## orthorhombic BiTaO4 (bismuth tantalate) (space group #65)
DFT (PBE) results
remark: doubtful: it includes the strain energy of another functional's geometry
formation enthalpy: -2.05 eV atom⁻¹

## SnSiO4 (space group P21)
DFT (PBEsol) results
formation enthalpy: -2.10 eV atom⁻¹

## trigonal LuScF6 (space group #164)
DFT (PBE) results
formation enthalpy: -3.97 eV atom⁻¹

## tetragonal La2PbGeO6 (space group #87)
DFT (PBE) results
formation enthalpy: -2.28 eV atom⁻¹

## tetragonal InLiO (space group #123)
DFT (PBEsol) results
formation enthalpy: -1.18 eV atom⁻¹

## trigonal Ti2MoN3 (space group #164)
PET-OMAD-S (machine-learned potential) results
formation enthalpy: -1.41 eV atom⁻¹

## Pb2ScTaO6 (space group Pmm2)
DFT (PBE) results
remark: doubtful: it includes the strain energy of another functional's geometry
formation enthalpy: -2.35 eV atom⁻¹

## orthorhombic Cu2SiP2Cl2 (space group #42)
PBE+D3(BJ) results
formation enthalpy: -0.19 eV atom⁻¹

## hexagonal Ba2La3Ni3Si4 (space group #189)
DFT (PBE) results
formation enthalpy: -0.48 eV atom⁻¹

## trigonal TiSi3O8 (space group #164), P3m1 configuration, 20% heteroatomic pairs
DFT (PBEsol) results
formation enthalpy: -2.85 eV atom⁻¹

## Ta3Ag (space group P2/m)
DFT (r2SCAN) results
formation enthalpy: 0.26 eV atom⁻¹

## cubic NiHgF3 (space group #221)
DFT (r2SCAN) results
formation enthalpy: -1.68 eV atom⁻¹